{"compound": "Li₂MgGeSe₃S", "space_group": "P1", "method": "r2SCAN", "lattice constant a [Å]": 5.841, "lattice parameter b [Å]": 5.883, "c lattice constant [Å]": 6.829, "volumetric mass density [g/cm³]": 3.355, "mean nearest-neighbor separation [Å]": 2.366}